Computed values

1. CrCo2Ge [#123], at 2 GPa: MS-B86bl total magnetic moment per atom 1.0 μB/atom